* InGaZnO4 (amorphous), O atom (bonded to 2 In, 1 Ga and 1 Zn; 2.91 Å from the defect) at interstitial H (charge -1; as H on metal; nearest metals Zn at 1.7 Å, In at 2.1 Å, Zn at 2.9 Å, Ga at 3.0 Å and In at 3.2 Å): r²SCAN (remark: such values missed their lab check; a learned potential made the glass; usually not the lowest form at this charge; includes a lasting rearrangement of the glass) ¹⁷O quadrupolar coupling constant C_Q -1.37 MHz, EFG asymmetry parameter η 0.33